Relaxed structures from a DFT study of these cases:
- an O vacancy with added S near the interface of amorphous HfO2 on amorphous In2O3
- an O vacancy near the interface of amorphous HfO2 on amorphous In2O3

They can include metastable forms and reference structures, such as a clean host or a free molecule. Learned potentials proposed many of the starting structures, and made any amorphous part.

A periodic cell (Hf40In52O157S, charge +4), relaxed in r2SCAN:
250
Lattice="11 0 0 0 11 0 0 0 26.2338" pbc="T T T"
O 10.915 9.49 0.028
Hf 5.417 5.462 0.196
O 9.535 7.196 0.336
Hf 7.759 8.191 0.281
O 5.83 9.485 0.272
O 1.108 0.835 0.536
O 10.954 4.565 0.519
In 9.826 0.209 0.61
O 3.813 6.501 0.581
O 7.732 0.861 0.737
In 1.747 5.727 0.756
O 2.744 3.699 0.965
O 2.814 9.707 1.108
In 0.807 2.85 1.345
In 5.733 0.355 1.393
In 4.326 8.325 1.461
O 3.805 1.301 1.594
O 6.553 7.435 1.843
O 8.671 9.389 1.75
O 9.95 1.94 1.861
In 10.708 8.394 1.941
In 7.977 2.796 1.98
O 5.57 4.637 1.976
O 1.494 7.357 2.163
In 2.159 0.163 2.448
O 6.124 2.045 2.649
In 4.218 3.09 2.696
O 8.357 4.684 2.849
O 1.146 4.849 2.921
O 0.223 10.241 3.124
O 1.419 1.982 3.265
In 6.657 5.839 3.277
O 5.583 10.191 3.275
O 4.204 7.574 3.449
In 7.359 9.041 3.35
In 10.202 5.295 3.503
O 9.996 7.41 3.706
In 10.346 1.385 3.876
In 2.371 6.51 3.856
O 8.305 1.941 4.074
O 3.574 4.498 4.221
In 6.384 0.94 4.535
O 2.674 10.61 4.534
O 7.133 7.397 4.605
O 4.37 1.964 4.687
O 10.494 3.424 4.688
In 1.639 3.606 4.654
In 4.192 9.118 4.873
O 7.831 10.322 4.956
In 0.826 9.635 5.088
O 6.498 4.829 5.18
O 2.248 8.087 5.406
In 8.373 3.513 5.481
O 9.27 5.458 5.638
O 1.417 5.577 5.64
In 9.1 7.502 5.607
O 10.665 0.463 5.715
In 4.849 3.682 5.822
In 3.188 0.903 6.163
O 6.728 2.343 6.229
O 5.082 10.712 6.275
O 1.806 2.562 6.495
In 6.222 6.488 6.478
O 10.409 8.896 6.504
O 4.663 7.93 6.639
In 8.952 10.492 6.66
In 10.827 4.924 6.967
In 2.705 6.73 7.086
O 7.646 7.976 7.1
O 4.569 5.26 7.305
O 9.676 3.077 7.363
In 0.279 1.519 7.515
O 4.206 2.411 7.549
O 1.88 10.88 7.636
In 5.947 1.251 7.792
In 5.747 9.29 7.906
O 7.408 10.732 8.14
O 1.631 5.017 8.179
O 10.193 6.528 8.198
O 7.436 5.162 8.332
O 10.106 0.026 8.437
In 0.367 9.199 8.589
In 2.768 3.425 8.652
O 1.757 7.671 8.691
In 8.319 7.133 8.909
O 4.704 10.913 9.095
In 8.587 3.442 9.175
In 5.681 4.584 9.163
O 6.183 7.742 9.26
O 1.346 2.066 9.417
O 6.541 2.524 9.396
In 2.626 0.266 9.642
In 0.647 6.022 9.734
O 9.504 8.79 9.754
O 10.245 4.399 9.935
In 8.615 10.818 10.001
O 3.985 4.316 10.149
O 1.347 9.889 10.508
O 9.137 1.898 10.643
In 5.574 1.054 10.822
O 8.324 6.716 11.03
O 6.637 10.176 10.983
In 0.193 2.941 11.068
In 5.598 8.289 11.145
O 3.574 1.302 11.244
O 7.246 4.426 11.238
O 3.748 7.346 11.179
O 1.521 4.686 11.453
O 0.52 7.107 11.533
S 7.155 5.922 11.772
In 9.79 8.28 11.801
In 3.467 5.385 11.949
In 2.108 8.494 11.888
O 9.06 10.268 12.056
O 6.673 1.405 12.504
In 8.193 2.839 12.487
O 0.931 1.686 12.689
O 10.103 3.756 12.838
In 3.014 2.253 13.016
O 4.319 3.839 13.124
In 0.14 5.54 13.061
In 10.576 0.076 13.193
O 6.196 8.515 13.161
In 7.209 10.448 13.178
O 0.307 9.119 13.306
O 3.392 9.236 13.345
O 9.536 7.046 13.494
O 2.996 6.483 13.772
O 9.25 1.575 13.953
O 1.452 4.008 14.19
In 7.544 7.074 14.229
O 7.197 3.556 14.289
O 5.587 6.081 14.274
O 3.727 1.06 14.575
Hf 0.073 2.628 14.623
Hf 4.409 7.885 14.622
O 8.685 9.183 14.717
In 2.361 10.441 14.726
Hf 5.348 4.168 14.884
O 6.941 0.299 15.134
O 0.563 0.508 15.05
O 0.384 6.311 15.112
Hf 10.582 8.201 15.114
Hf 2.258 5.497 15.494
Hf 7.954 2.176 15.631
O 9.657 3.615 15.644
O 1.421 8.789 15.608
O 6.21 8.13 15.742
O 3.523 3.887 15.863
O 3.941 9.656 15.995
O 8.455 6.347 16.132
Hf 4.96 0.527 16.203
O 5.93 2.46 16.336
O 3.456 7.057 16.286
O 9.213 0.81 16.54
O 0.925 2.411 16.547
Hf 8.172 10.066 16.512
O 5.809 5.138 16.753
O 10.151 9.36 16.892
Hf 9.269 4.763 17.236
Hf 6.729 6.94 17.216
Hf 0.154 0.731 17.403
O 1.765 5.038 17.392
Hf 2.374 8.478 17.365
O 8.089 3.158 17.494
O 6.284 10.556 17.451
O 3.693 1.093 17.603
Hf 2.571 3.114 17.642
O 7.985 8.393 17.823
O 1.559 10.34 17.861
Hf 6.297 3.826 18.13
O 0.706 7.482 18.061
O 4.399 3.376 18.545
O 7.647 5.477 18.492
O 10.574 4.489 18.705
O 8.506 10.424 18.797
O 1.534 1.651 18.906
Hf 10.029 8.594 18.899
O 10.125 1.53 19.014
O 5.91 7.66 19.106
O 3.288 9.035 19.117
Hf 6.649 9.626 19.165
Hf 1.198 5.81 19.331
Hf 2.971 0.119 19.362
O 3.124 6.322 19.526
O 2.132 3.877 19.614
O 5.026 10.633 19.929
O 8.987 7.262 19.956
Hf 0.23 2.937 20.091
O 6.067 4.413 20.186
O 10.519 9.93 20.284
Hf 8.984 0.583 20.425
Hf 7.154 6.329 20.421
O 7.205 1.756 20.549
Hf 4.083 3.58 20.523
Hf 3.99 7.693 20.516
O 0.44 7.471 20.564
O 3.691 1.623 20.778
O 0.307 4.911 21.138
O 7.25 10.163 21.07
O 1.969 10.677 21.177
O 9.594 2.462 21.32
O 8.505 5.062 21.296
O 5.499 6.872 21.533
Hf 5.67 0.707 21.577
Hf 7.472 3.425 21.818
Hf 0.859 9.08 21.776
O 1.107 2.441 21.936
O 3.248 4.726 21.92
Hf 9.923 6.51 21.869
O 2.746 7.997 22.036
O 7.855 7.494 22.104
O 5.393 2.767 22.192
O 9.334 0.108 22.383
O 10.025 8.508 22.673
O 4.266 10.853 22.717
Hf 2.502 1.027 22.782
Hf 8.088 9.536 22.914
Hf 1.345 4.409 22.98
O 6.463 4.832 23.062
O 0.656 6.429 23.169
Hf 10.26 1.752 23.274
O 6.794 0.296 23.481
O 8.228 2.761 23.505
Hf 6.537 6.802 23.526
Hf 4.454 4.357 23.551
O 6.2 8.816 23.675
O 0.835 0.533 23.759
O 2.998 2.794 23.756
O 1.175 8.971 23.864
O 10.809 3.617 24.013
O 9.221 6.252 23.968
O 4.631 6.371 24.11
Hf 2.621 7.256 24.053
O 2.546 5.185 24.42
Hf 5.035 10.272 24.55
Hf 10.479 7.842 24.736
O 3.157 0.423 24.835
O 8.604 9.019 24.843
O 3.533 8.884 24.923
O 9.379 1.085 25
Hf 7.446 1.74 25.083
In 9.446 4.673 25.336
O 5.004 3.813 25.432
O 5.5 1.101 25.569
O 6.888 6.558 25.567
O 1.26 7.248 25.62
Hf 1.811 10.096 25.552
In 3.552 2.224 25.851
O 7.881 3.525 26.141

A periodic cell (Hf40In52O157S, charge +2), relaxed in r2SCAN:
250
Lattice="11 0 0 0 11 0 0 0 26.2338" pbc="T T T"
O 10.906 9.502 0.019
Hf 5.385 5.47 0.151
O 9.532 7.196 0.304
Hf 7.75 8.203 0.256
O 5.832 9.497 0.266
O 1.105 0.863 0.537
O 10.936 4.581 0.474
In 9.811 0.214 0.623
O 3.792 6.519 0.579
O 7.718 0.88 0.749
In 1.726 5.735 0.738
O 2.722 3.709 0.978
O 2.794 9.719 1.113
In 5.726 0.376 1.391
In 0.776 2.885 1.36
In 4.323 8.348 1.425
O 3.796 1.315 1.594
O 8.691 9.421 1.716
O 9.929 1.959 1.861
O 6.597 7.509 1.878
In 10.703 8.411 1.927
In 7.957 2.837 1.977
O 5.553 4.698 1.969
O 1.468 7.351 2.16
In 2.142 0.193 2.436
O 6.106 2.083 2.631
In 4.207 3.133 2.673
O 8.333 4.734 2.835
O 1.094 4.839 2.89
O 0.222 10.254 3.111
O 1.389 1.999 3.276
In 6.633 5.901 3.291
In 7.397 9.07 3.342
O 5.607 10.223 3.267
O 4.21 7.591 3.403
In 10.176 5.33 3.516
O 9.948 7.447 3.682
In 2.375 6.525 3.833
In 10.308 1.406 3.88
O 8.276 1.995 4.064
O 3.537 4.554 4.2
In 6.373 0.972 4.533
O 2.692 10.638 4.507
O 4.343 2.032 4.642
In 1.605 3.638 4.649
O 7.134 7.454 4.641
O 10.463 3.441 4.697
In 4.221 9.144 4.822
O 7.875 10.369 4.928
In 0.85 9.677 5.078
O 6.499 4.907 5.201
O 2.272 8.109 5.363
In 8.361 3.552 5.504
O 9.265 5.503 5.625
O 1.36 5.616 5.595
In 9.109 7.544 5.616
O 10.648 0.476 5.698
In 4.847 3.75 5.781
In 3.204 0.935 6.134
O 6.704 2.402 6.195
O 5.107 10.786 6.21
O 1.773 2.576 6.488
O 10.471 8.901 6.486
In 6.285 6.57 6.558
O 4.705 8.003 6.572
In 8.941 10.452 6.681
In 10.781 4.981 6.991
In 2.726 6.746 7.029
O 7.746 8.084 7.153
O 4.529 5.349 7.251
O 9.619 3.155 7.394
In 0.217 1.565 7.489
O 4.2 2.461 7.453
O 1.887 10.888 7.592
In 5.975 1.375 7.813
In 5.718 9.402 7.863
O 1.61 5.033 8.11
O 7.397 10.814 8.133
O 7.393 5.287 8.311
O 10.134 6.516 8.297
O 10.103 0.076 8.392
In 2.687 3.384 8.538
In 0.438 9.229 8.54
O 1.796 7.658 8.637
O 4.705 0.03 9.025
In 5.564 4.744 9.121
In 8.293 7.231 9.061
O 6.041 7.749 9.094
In 8.563 3.589 9.273
O 1.323 2.027 9.4
O 6.493 2.655 9.418
In 2.645 0.286 9.615
In 0.705 6.012 9.718
O 9.641 8.894 9.665
O 3.852 4.202 10.033
O 10.369 4.363 9.96
In 8.642 10.875 9.993
O 1.479 9.818 10.451
O 9.145 1.931 10.615
In 5.553 1.121 10.827
O 6.596 10.222 10.935
In 0.199 2.836 11.107
In 5.775 8.224 11.067
O 7.989 7.56 11.197
O 3.55 1.199 11.295
O 7.787 4.48 11.262
O 3.871 7.196 11.307
O 1.581 4.654 11.521
S 6.334 5.249 11.529
O 0.58 7.114 11.483
In 9.9 8.391 11.737
In 2.213 8.443 11.829
In 3.586 5.163 11.949
O 9.074 10.35 12.019
O 6.695 1.4 12.485
In 8.228 2.802 12.518
O 0.865 1.582 12.764
O 10.164 3.703 12.886
In 0.187 5.493 12.973
In 2.928 2.124 13.081
In 7.188 10.43 13.132
O 4.356 3.572 13.16
In 7.548 6.831 13.157
O 6.107 8.518 13.165
O 0.366 9.092 13.308
O 9.575 6.97 13.42
O 3.326 8.943 13.514
In 10.363 10.913 13.534
O 9.213 1.597 14.027
O 3.892 5.986 14.09
O 1.536 3.924 14.237
O 7.175 3.548 14.293
O 3.633 0.874 14.572
Hf 0.093 2.62 14.635
O 8.853 9.401 14.597
O 6.382 6.193 14.707
In 2.257 10.277 14.736
Hf 5.337 4.265 14.842
O 0.72 6.381 14.797
Hf 4.626 7.954 14.788
O 6.878 0.307 15.102
O 0.552 0.507 15.18
Hf 10.473 8.026 15.159
Hf 2.398 5.453 15.526
Hf 7.916 2.163 15.659
O 9.66 3.607 15.676
O 1.251 8.766 15.741
O 6.325 8.484 15.832
O 3.563 3.796 15.927
O 3.889 9.645 16.077
Hf 4.904 0.55 16.202
O 9.076 6.472 16.223
O 5.879 2.517 16.295
O 3.422 7.111 16.317
Hf 8.057 9.997 16.468
O 9.145 0.756 16.57
O 0.873 2.437 16.619
Hf 7.098 6.806 16.639
O 5.702 5.24 16.781
O 9.999 9.219 16.881
Hf 9.366 4.696 17.312
Hf 0.109 0.733 17.411
O 1.766 5.032 17.389
Hf 2.33 8.473 17.415
O 8.05 3.163 17.519
O 6.267 10.697 17.476
O 3.619 1.092 17.604
Hf 2.561 3.077 17.663
O 7.805 8.327 17.838
O 1.486 10.326 17.917
Hf 6.249 3.889 18.073
O 0.688 7.446 18.137
O 7.649 5.548 18.328
O 4.397 3.336 18.57
O 10.613 4.429 18.785
O 8.501 10.336 18.808
Hf 9.945 8.576 18.857
O 10.082 1.524 19.031
O 1.497 1.625 18.953
Hf 6.577 9.639 19.137
O 3.197 8.99 19.23
Hf 2.92 0.098 19.392
Hf 1.217 5.793 19.385
O 5.829 7.788 19.411
O 2.126 3.849 19.638
O 3.159 6.237 19.59
O 9.06 7.156 19.925
O 4.97 10.702 19.895
Hf 0.231 2.893 20.134
O 6.097 4.435 20.127
Hf 7.13 6.367 20.288
O 10.502 9.863 20.281
Hf 8.946 0.554 20.419
Hf 4.074 3.603 20.529
O 7.199 1.751 20.57
Hf 4.033 7.612 20.577
O 0.507 7.387 20.667
O 3.641 1.643 20.812
O 7.191 10.186 21.056
O 0.294 4.876 21.19
O 1.935 10.679 21.217
O 9.578 2.446 21.332
O 8.436 5.085 21.311
Hf 5.628 0.722 21.541
O 5.489 6.631 21.62
Hf 7.458 3.429 21.824
Hf 0.853 9.046 21.769
Hf 9.896 6.491 21.859
O 1.076 2.416 21.993
O 3.201 4.694 21.961
O 7.817 7.546 22.011
O 2.78 7.965 22.113
O 5.372 2.797 22.153
O 9.323 0.082 22.37
O 10.015 8.484 22.668
O 4.262 10.842 22.712
Hf 2.487 1.014 22.806
Hf 8.052 9.52 22.892
Hf 1.314 4.4 23.028
O 6.495 4.72 23.226
Hf 10.239 1.728 23.279
O 0.555 6.382 23.275
O 6.778 0.263 23.489
O 8.223 2.7 23.486
Hf 6.614 6.724 23.483
Hf 4.449 4.346 23.566
O 6.199 8.754 23.694
O 0.826 0.522 23.811
O 2.977 2.785 23.792
O 9.07 6.265 23.93
O 1.171 8.959 23.86
O 10.76 3.599 24.031
Hf 2.651 7.258 24.093
O 4.677 6.326 24.184
O 2.534 5.193 24.454
Hf 5.051 10.26 24.533
Hf 10.472 7.837 24.718
O 3.163 0.401 24.835
O 8.608 9.03 24.823
O 9.359 1.06 25.009
O 3.543 8.876 24.952
Hf 7.434 1.729 25.082
In 9.401 4.698 25.317
O 4.959 3.784 25.458
Hf 1.794 10.092 25.545
O 5.492 1.09 25.562
O 6.885 6.563 25.595
O 1.264 7.293 25.639
In 3.514 2.208 25.861
O 7.862 3.524 26.127

A periodic cell (Hf40In52O157S, charge +4), relaxed in r2SCAN:
250
Lattice="11 0 0 0 11 0 0 0 26.2338" pbc="T T T"
O 10.91 9.483 0.034
Hf 5.529 5.433 0.262
O 9.539 7.167 0.303
Hf 7.758 8.176 0.257
O 5.838 9.46 0.274
O 10.995 4.557 0.502
In 9.85 0.219 0.592
O 1.111 0.816 0.555
In 1.807 5.696 0.637
O 3.889 6.447 0.554
O 7.749 0.851 0.728
O 2.763 3.671 0.976
O 2.815 9.657 1.112
In 5.748 0.318 1.395
In 0.824 2.855 1.394
In 4.335 8.28 1.447
O 3.811 1.259 1.598
O 6.56 7.307 1.78
O 8.664 9.329 1.751
O 9.965 1.928 1.876
In 10.725 8.334 1.92
In 7.983 2.759 1.995
O 5.601 4.557 2.018
O 1.503 7.254 2.126
In 2.167 0.118 2.451
O 6.135 1.986 2.663
In 4.225 3.032 2.714
O 8.379 4.637 2.877
O 1.147 4.749 2.937
O 0.236 10.172 3.119
O 1.427 1.917 3.291
In 6.673 5.786 3.299
In 7.378 8.985 3.349
O 5.6 10.123 3.267
O 4.22 7.511 3.428
In 10.227 5.242 3.526
O 10.028 7.361 3.712
In 2.387 6.425 3.828
In 10.353 1.327 3.886
O 8.311 1.875 4.076
O 3.578 4.436 4.233
In 6.393 0.872 4.537
O 2.689 10.531 4.53
O 7.148 7.348 4.606
O 4.375 1.897 4.693
O 10.492 3.36 4.71
In 1.641 3.541 4.681
In 4.213 9.036 4.877
O 7.84 10.256 4.96
In 0.843 9.553 5.073
O 6.5 4.758 5.175
O 2.275 8.004 5.394
In 8.376 3.453 5.479
O 1.411 5.515 5.641
In 9.112 7.443 5.608
O 10.67 0.385 5.719
O 9.277 5.401 5.66
In 4.854 3.611 5.831
In 3.191 0.826 6.158
O 6.734 2.273 6.229
O 5.088 10.633 6.276
O 1.812 2.481 6.504
In 6.256 6.39 6.505
O 10.432 8.826 6.501
O 4.702 7.847 6.645
In 8.96 10.415 6.661
In 10.832 4.862 6.987
In 2.726 6.641 7.074
O 7.674 7.903 7.124
O 4.543 5.186 7.3
O 9.693 2.986 7.352
In 0.29 1.426 7.52
O 4.206 2.329 7.555
O 1.883 10.802 7.632
In 5.939 1.155 7.768
In 5.77 9.188 7.932
O 7.416 10.659 8.136
O 1.636 4.935 8.182
O 7.401 5.057 8.157
O 10.248 6.526 8.193
O 10.119 10.904 8.455
In 0.354 9.07 8.579
In 2.786 3.354 8.668
O 1.808 7.598 8.7
In 8.33 6.998 8.919
In 8.572 3.323 9.12
In 5.703 4.525 9.149
O 4.702 10.813 9.093
O 6.218 7.639 9.303
O 1.34 2.002 9.418
O 6.532 2.445 9.369
In 2.614 0.178 9.629
In 0.687 5.971 9.741
O 9.446 8.672 9.844
O 10.216 4.369 9.879
In 8.616 10.765 10.003
O 4.011 4.273 10.154
O 1.328 9.798 10.501
O 9.154 1.854 10.626
In 5.569 0.991 10.782
In 0.189 2.925 11.044
O 7.438 4.439 10.983
O 6.691 10.162 10.973
O 3.571 1.254 11.202
S 8.265 5.803 11.215
O 3.846 7.321 11.21
In 5.723 8.244 11.212
O 1.522 4.668 11.413
O 0.546 7.087 11.551
In 3.467 5.375 11.944
O 7.247 6.776 11.946
In 2.171 8.444 11.881
In 9.91 8.385 11.861
O 9.071 10.321 12.076
In 8.178 2.849 12.449
O 6.636 1.445 12.465
O 0.951 1.71 12.695
O 10.104 3.749 12.801
In 3.049 2.227 12.967
O 4.31 3.843 13.114
In 0.099 5.553 13.073
In 10.573 0.127 13.223
In 7.204 10.531 13.192
O 6.048 8.729 13.262
O 0.304 9.166 13.345
O 3.328 9.28 13.355
O 9.518 7.107 13.476
O 2.989 6.521 13.755
O 9.233 1.617 13.945
O 7.188 3.6 14.236
O 1.417 4.081 14.182
O 5.609 6.157 14.223
In 7.495 7.244 14.165
O 3.717 1.086 14.567
Hf 0.076 2.677 14.619
Hf 4.397 7.962 14.611
O 8.655 9.233 14.722
In 2.329 10.48 14.738
Hf 5.354 4.249 14.852
O 6.939 0.378 15.142
O 0.55 0.563 15.07
O 0.355 6.349 15.118
Hf 10.551 8.226 15.153
Hf 2.249 5.556 15.484
Hf 7.949 2.248 15.615
O 9.652 3.683 15.61
O 1.389 8.828 15.623
O 3.525 3.96 15.844
O 6.183 8.188 15.76
O 3.918 9.71 15.995
O 8.495 6.444 16.114
Hf 4.952 0.583 16.195
O 5.924 2.532 16.315
O 3.437 7.109 16.276
O 9.209 0.884 16.534
O 0.92 2.475 16.541
Hf 8.163 10.148 16.523
O 5.824 5.206 16.721
O 10.14 9.436 16.896
Hf 9.282 4.832 17.21
Hf 6.762 6.999 17.195
Hf 0.151 0.789 17.402
O 1.757 5.092 17.384
Hf 2.368 8.521 17.361
O 6.268 10.61 17.448
O 8.092 3.228 17.468
O 3.694 1.156 17.596
Hf 2.571 3.179 17.632
O 7.993 8.463 17.826
O 1.554 10.395 17.857
O 0.683 7.529 18.046
Hf 6.295 3.89 18.103
O 4.397 3.444 18.533
O 7.658 5.527 18.473
O 10.569 4.539 18.693
O 8.486 10.501 18.791
O 1.532 1.711 18.895
Hf 10.024 8.644 18.893
O 10.123 1.581 19.015
O 5.916 7.71 19.082
O 3.29 9.097 19.097
Hf 6.643 9.677 19.163
Hf 1.188 5.859 19.322
Hf 2.968 0.177 19.352
O 3.111 6.386 19.499
O 2.132 3.933 19.608
O 5.02 10.676 19.934
O 8.986 7.309 19.951
Hf 0.228 2.988 20.088
O 6.074 4.455 20.171
O 10.509 9.98 20.276
Hf 8.98 0.632 20.428
Hf 7.162 6.371 20.4
Hf 4.086 3.63 20.518
O 0.435 7.519 20.548
Hf 3.991 7.751 20.482
O 7.203 1.798 20.56
O 3.696 1.674 20.765
O 0.299 4.952 21.131
O 7.248 10.2 21.07
O 1.963 10.733 21.164
O 9.595 2.506 21.322
O 8.503 5.103 21.287
O 5.499 6.918 21.488
Hf 5.668 0.752 21.579
Hf 7.466 3.472 21.822
Hf 0.857 9.13 21.76
O 1.112 2.49 21.929
O 3.239 4.758 21.928
Hf 9.925 6.546 21.861
O 2.749 8.067 21.998
O 7.853 7.523 22.107
O 5.386 2.812 22.19
O 9.329 0.146 22.385
O 10.027 8.542 22.662
O 4.263 10.902 22.721
Hf 2.492 1.066 22.784
Hf 8.092 9.568 22.91
Hf 1.344 4.444 22.978
O 6.448 4.871 23.056
O 0.702 6.48 23.132
Hf 10.256 1.797 23.272
O 6.793 0.34 23.486
O 8.217 2.8 23.511
Hf 6.471 6.853 23.48
Hf 4.448 4.386 23.563
O 0.826 0.582 23.75
O 6.197 8.868 23.658
O 3.004 2.821 23.767
O 1.176 9.021 23.844
O 10.804 3.66 24.003
O 9.296 6.266 23.951
O 4.569 6.428 23.99
Hf 2.614 7.292 24.003
O 2.52 5.212 24.459
Hf 5.028 10.303 24.544
Hf 10.489 7.868 24.716
O 3.146 0.436 24.847
O 8.61 9.036 24.838
O 3.538 8.903 24.902
O 9.384 1.13 25.003
Hf 7.449 1.767 25.085
O 5.019 3.847 25.438
In 9.455 4.714 25.36
O 6.89 6.57 25.494
O 5.505 1.113 25.587
O 1.282 7.306 25.604
Hf 1.819 10.086 25.565
In 3.569 2.23 25.858
O 7.868 3.565 26.164

A periodic cell (Hf40In52O157S, charge +3, net moment 1 μB), relaxed in r2SCAN:
250
Lattice="11 0 0 0 11 0 0 0 26.2338" pbc="T T T"
O 10.91 9.495 0.018
Hf 5.375 5.458 0.133
O 9.533 7.197 0.313
Hf 7.751 8.196 0.254
O 5.832 9.495 0.266
O 10.947 4.571 0.445
O 1.105 0.865 0.526
In 9.82 0.21 0.627
O 3.79 6.506 0.583
In 1.726 5.725 0.72
O 7.721 0.87 0.754
O 2.728 3.708 0.979
O 2.792 9.723 1.108
In 0.774 2.886 1.346
In 5.721 0.377 1.389
In 4.317 8.343 1.406
O 3.798 1.321 1.602
O 8.693 9.408 1.724
O 9.929 1.959 1.866
O 5.572 4.681 1.947
O 6.589 7.515 1.872
In 10.697 8.398 1.93
In 7.961 2.826 1.97
O 1.467 7.344 2.135
In 2.132 0.2 2.423
O 6.112 2.079 2.643
In 4.218 3.144 2.681
O 8.374 4.724 2.817
O 1.088 4.834 2.889
O 0.205 10.266 3.093
In 6.682 5.884 3.233
O 1.379 2.004 3.263
In 7.388 9.096 3.339
O 5.59 10.238 3.278
O 4.198 7.617 3.396
In 10.191 5.342 3.555
In 2.378 6.525 3.804
O 10.036 7.465 3.76
In 10.32 1.435 3.889
O 8.283 2.002 4.082
O 3.542 4.585 4.209
In 6.354 0.995 4.547
O 2.649 10.671 4.521
In 1.635 3.632 4.63
O 7.21 7.441 4.585
O 4.327 2.073 4.66
O 10.485 3.456 4.761
In 4.177 9.201 4.775
O 7.833 10.377 4.947
In 0.802 9.668 5.046
O 6.456 4.905 5.158
O 2.235 8.122 5.332
In 8.342 3.543 5.517
O 9.219 5.48 5.63
O 1.333 5.622 5.585
O 10.655 0.5 5.711
In 9.142 7.523 5.685
In 4.827 3.768 5.84
In 3.18 0.97 6.152
O 6.687 2.424 6.217
O 5.08 10.857 6.225
In 6.219 6.635 6.346
O 1.783 2.595 6.468
O 4.695 8.087 6.512
O 10.442 8.948 6.517
In 8.948 10.519 6.664
In 10.795 4.892 6.935
In 2.615 6.772 6.985
O 4.46 5.489 7.213
O 7.66 7.987 7.166
O 9.608 3.14 7.446
In 0.257 1.595 7.514
O 4.202 2.483 7.514
O 1.867 10.928 7.648
In 5.968 1.351 7.825
In 5.686 9.407 7.828
O 1.61 5.009 8.137
O 7.388 10.715 8.098
O 10.142 6.501 8.159
O 10.09 0.116 8.427
O 7.33 5.298 8.501
O 1.761 7.696 8.636
In 0.43 9.303 8.56
In 2.831 3.487 8.69
In 8.333 7.179 9.02
O 5.887 7.733 9.139
O 4.695 10.971 9.073
In 5.385 5.653 9.198
In 8.478 3.579 9.289
O 1.373 2.128 9.399
O 6.786 2.242 9.488
In 2.662 0.348 9.645
In 0.635 6.051 9.661
O 9.606 8.844 9.663
In 8.594 10.958 9.974
O 4.067 4.402 10.082
O 10.223 4.494 10.07
O 1.447 9.905 10.492
O 9.252 1.946 10.712
In 5.589 1.156 10.868
O 6.643 10.271 10.964
In 0.207 2.917 11.063
In 5.772 8.371 11.116
O 3.915 7.27 11.2
O 7.846 7.493 11.204
O 3.583 1.404 11.253
O 7.585 4.332 11.291
O 1.609 4.66 11.467
O 0.602 7.129 11.455
S 6.532 5.419 11.702
In 9.843 8.334 11.713
In 2.224 8.463 11.779
In 3.573 5.278 11.988
O 9.086 10.322 11.992
O 6.7 1.421 12.565
In 8.291 2.765 12.576
O 0.948 1.62 12.681
O 10.203 3.692 12.924
In 0.212 5.486 12.937
In 3.011 2.256 13.109
In 10.596 0.037 13.197
O 4.484 3.725 13.161
O 6.048 8.601 13.204
In 7.252 10.477 13.165
O 9.604 6.907 13.336
O 0.272 9.073 13.297
O 3.304 9.052 13.441
In 7.593 7.153 13.576
O 3.596 6.205 13.949
O 9.278 1.507 14.013
O 1.627 3.865 14.173
O 7.271 3.523 14.363
O 3.691 0.94 14.563
Hf 0.136 2.595 14.622
O 8.624 9.065 14.551
O 6.161 6.194 14.742
In 2.291 10.34 14.743
Hf 4.544 7.976 14.774
Hf 5.439 4.164 14.935
O 0.619 6.273 14.864
O 6.921 0.258 15.126
O 0.557 0.489 15.078
Hf 10.517 8.031 15.072
Hf 2.394 5.438 15.501
Hf 7.984 2.076 15.69
O 9.711 3.509 15.711
O 1.305 8.735 15.666
O 3.594 3.8 15.902
O 6.279 8.433 15.856
O 3.887 9.64 16.037
O 8.861 6.35 16.139
Hf 4.93 0.524 16.211
O 5.924 2.452 16.305
O 3.447 7.072 16.334
Hf 8.039 9.883 16.442
O 9.18 0.645 16.558
O 0.953 2.387 16.571
Hf 6.975 6.758 16.738
O 9.977 9.098 16.797
O 5.727 5.105 16.85
Hf 9.339 4.667 17.29
Hf 0.13 0.731 17.394
O 1.79 5.002 17.378
Hf 2.304 8.435 17.398
O 8.089 3.089 17.537
O 6.28 10.641 17.477
O 3.637 1.05 17.598
Hf 2.589 3.068 17.663
O 7.81 8.274 17.848
O 1.463 10.297 17.876
O 0.679 7.414 18.107
Hf 6.306 3.792 18.166
O 7.653 5.478 18.388
O 4.422 3.278 18.58
O 10.618 4.413 18.749
Hf 9.936 8.547 18.84
O 8.516 10.285 18.792
O 1.511 1.61 18.932
O 10.096 1.493 19.01
Hf 6.585 9.595 19.14
O 3.183 8.972 19.191
Hf 2.923 0.07 19.386
Hf 1.214 5.767 19.372
O 5.827 7.728 19.351
O 2.136 3.828 19.63
O 3.15 6.229 19.574
O 9.05 7.151 19.927
O 4.968 10.638 19.905
Hf 0.232 2.875 20.121
O 6.083 4.404 20.173
Hf 7.126 6.343 20.317
O 10.506 9.838 20.26
Hf 8.955 0.522 20.401
O 7.191 1.734 20.533
Hf 4.07 3.56 20.537
O 0.501 7.365 20.642
Hf 4.027 7.604 20.553
O 3.648 1.601 20.803
O 7.206 10.162 21.045
O 0.296 4.85 21.17
O 1.934 10.656 21.202
O 9.577 2.416 21.312
O 8.446 5.055 21.308
Hf 5.636 0.687 21.543
O 5.483 6.654 21.615
Hf 7.459 3.401 21.82
Hf 0.851 9.023 21.754
Hf 9.901 6.468 21.855
O 1.08 2.392 21.973
O 3.208 4.676 21.951
O 7.819 7.519 22.018
O 2.775 7.949 22.091
O 5.372 2.755 22.164
O 9.327 0.059 22.354
O 10.016 8.464 22.658
O 4.26 10.818 22.708
Hf 2.489 0.992 22.8
Hf 8.059 9.5 22.891
Hf 1.319 4.379 23.017
O 6.489 4.712 23.199
Hf 10.241 1.704 23.269
O 0.563 6.363 23.253
O 6.778 0.246 23.474
O 8.226 2.681 23.482
Hf 6.609 6.713 23.493
Hf 4.448 4.324 23.56
O 6.205 8.741 23.697
O 0.828 0.504 23.804
O 2.968 2.769 23.783
O 1.171 8.944 23.847
O 9.081 6.25 23.934
O 10.761 3.577 24.01
Hf 2.647 7.244 24.075
O 4.678 6.306 24.188
O 2.535 5.178 24.441
Hf 5.05 10.247 24.532
Hf 10.473 7.824 24.715
O 3.165 0.39 24.831
O 8.614 9.017 24.819
O 3.541 8.859 24.948
O 9.361 1.037 25.002
Hf 7.437 1.711 25.08
In 9.405 4.67 25.3
O 4.96 3.763 25.448
Hf 1.791 10.079 25.534
O 5.495 1.076 25.558
O 6.888 6.549 25.598
O 1.265 7.281 25.622
In 3.508 2.197 25.861
O 7.867 3.504 26.118
